At the transition-state theory on r2SCAN+rVV10 level, the reaction [C2H5O]* + MoCl5 → Cl* + [C2H5O]MoCl4 at a full inhibitor layer of ethanol (bound by EtOH + OH* → C2H5O* + H2O; 5.6 per nm²) on OH-covered Cu$_{2}$O(100) (5.6 bridging OH per nm²), a model for native Cu oxide (1.43 nm² cell, gas at 10 Pa) (remark: not checked against measurements; from a constrained structure, not a true saddle; with estimated vibrations) shows a log10 of the reaction probability per surface collision at 400 °C of -0.3.